Calculated properties

C11H10N4 (P-1); r²SCAN+rVV10; electron density of states mass 2.9 m_e; effective density of conduction states at 300 K 1.3e+20 per cm³; distance to the next conduction band 0.36 eV; hole mass 6.3 m_e; hole density of states mass 8.9 m_e; effective density of valence states at 300 K 6.6e+20 per cm³
Cl4Cu2Hg (P-42m, tetragonal); r²SCAN; electron density of states mass 0.34 m_e; effective density of conduction states at 300 K 4.9e+18 per cm³; distance to the next conduction band 3.56 eV; hole mass 2.9 m_e; hole density of states mass 5.1 m_e; effective density of valence states at 300 K 2.9e+20 per cm³
AgCl4K (C2/c, monoclinic); r²SCAN+rVV10; electron density of states mass 9.4 m_e; effective density of conduction states at 300 K 7.3e+20 per cm³; distance to the next conduction band 0.00 eV; hole mass 3.4 m_e; hole density of states mass 8.3 m_e; effective density of valence states at 300 K 6e+20 per cm³
Cs3F9NpRb2 (P-3m1, trigonal); r²SCAN; electron density of states mass 21 m_e; effective density of conduction states at 300 K 2.3e+21 per cm³; distance to the next conduction band of its spin 0.22 eV; hole density of states mass 34 m_e; effective density of valence states at 300 K 5e+21 per cm³; distance to the next valence band of its spin 0.00 eV